Simulation summary

At the hybrid DFT (HSE06) level, interstitial H in the near-interface region of a pseudomorphic Al0.5Ga0.5N/GaN(0001) heterostructure (2.4 Å into the Al0.5Ga0.5N from interface 1, the Ga face, (0001), of GaN against Al0.5Ga0.5N, bonded to 1 N at charge +1, bonded to 1 Al + 2 Ga at charge -1) (remark: one site in one model) shows a net spin moment (charge state +1) of 0.00 μB, a length of the H atom's shortest bond, to N (charge state +1) of 1.006 Å and an intrinsic atomic orbital (IAO) charge of the H atom (charge state +1) of 0.24 e.